DFT results

[r2SCAN meta-GGA] Al₂CS (P-4m2, No. 115): magnetic moment per atom = 0.00 μB/atom
[r2SCAN meta-GGA] Mn3CoGe4 (R3): magnetic moment per atom = 1.05 μB/atom
[r2SCAN meta-GGA] LaNi₄Si (Cmmm, No. 65): magnetic moment per atom = 0.00 μB/atom
[r2SCAN+rVV10] Bi₄Si₃O₁₂ (I-43d, No. 220): magnetic moment per atom = 0.00 μB/atom
[r2SCAN meta-GGA] Ag2Au2In (C2/c): magnetic moment per atom = 0.00 μB/atom
[r2SCAN meta-GGA] wurtzite-stannite Cu₂MgSiSe₄: magnetic moment per atom = 0.00 μB/atom
[r2SCAN+U] CuGeO₃ (P2₁/c, No. 14): magnetic moment per atom = 0.00 μB/atom
[HSE06 hybrid DFT] ordered In₁.₅Ga₀.₅O₃ (R-3, No. 148): magnetic moment per atom = 0.00 μB/atom